First-principles data

We ran ωB97M-V//r2SCAN+rVV10 on the reaction O-H* + HfCp(OMe)3 → O-Hf(C5H5)(OMe)2* + MeOH (HfCp(OMe)3 = (cyclopentadienyl)trimethoxohafnium) on SiOCH model surface of methylated a-SiO2 (2.8 Si-CH3/nm², 1.4 OH/nm²) (A = 1.45 nm² per cell) (remark: r2SCAN+rVV10 missed its lab check on barriers; one patch of a glass that a learned potential made; the slab may have a lower form) and found that its activation barrier relative to the adsorbed state is 0.41 eV and its apparent activation energy relative to the separated reactants is -0.83 eV.